Simulation summary

formula  space group  method  result
PtZn8  I4/mmm  r2SCAN  Pt 5d electron count per atom (filled states) 9.4; occupied Pt 5d band center relative to the Fermi level -3.85 eV; Zn 3d electron count per atom (filled states) 10; occupied Zn 3d band center relative to the Fermi level -8.04 eV
K₂Li₃FeO₄  P2₁/c  r²SCAN+U  K 3p electron count per atom (filled states) 5.9; mean energy of the filled potassium 3p states measured from the valence band edge -12.97 eV; Fe 3d electron count per atom (filled states) 5.8; mean energy of the filled iron 3d states measured from the valence band edge -4.71 eV; O 2p electron count per atom (filled states) 5.3; mean energy of the filled oxygen 2p states measured from the valence band edge -1.80 eV
K3Pr2ErTe6  C2/m  r²SCAN+rVV10  K 3p electron count per atom (filled states) 6.0; mean energy of the filled potassium 3p states measured from the valence band edge -13.68 eV; Pr 5d electron count per atom (filled states) 1.9; Er 5d electron count per atom (filled states) 1.8; Te 5s electron count per atom (filled states) 1.7; mean energy of the filled tellurium 5s states measured from the valence band edge -10.01 eV
Rb₂Cd(CO₃)₂  R3̄m  r2SCAN  O 2p electron count per atom (filled states) 4.9; mean energy of the filled oxygen 2p states measured from the valence band edge -3.13 eV